- PbS, 2D sheet, in the SnS lattice: DFT (PBEsol) E_vac − E_CBM 2.8 eV
- NbIrCoNi [No. 47]: DFT (PBEsol) calculated bandgap energy 0.0 eV
- MnP-type FeP, (001) plane strained biaxially by -0.5%: DFT (PBE) longest P–neighbour distance in the first coordination sphere 2.596 angstrom, strain perpendicular to the (001) plane 0.324 %
- CoPtCu [P3m1]: r2SCAN meta-GGA (remark: doubtful: it includes the strain energy of another functional's geometry) formation energy from the elements 0.0 eV atom⁻¹
- Ge2SbGaTe5 [No. 156], (0001) plane strained biaxially by +1.5%: DFT-LDA volume per atom 28 Å3/atom
- SiSn [No. 156], (11-20) plane strained biaxially by +2%: DFT (PBEsol) strain perpendicular to the (11-20) plane -1.408 %
- NaCuTaNbO6 [R3]: DFT-LDA volume per atom 11 Å3/atom
- Ta4CrC5 [No. 166]: SevenNet-l3i5 (machine-learned potential) volume per atom 11 Å3/atom